| crystal | space group | case | method | density of states within about 0.2 eV of the Fermi level [states/eV per atom] |
|---|---|---|---|---|
| SnMoTe4 | P-6m2 | on the lattice of TiMoTe4 | HSE06 | 0.324 |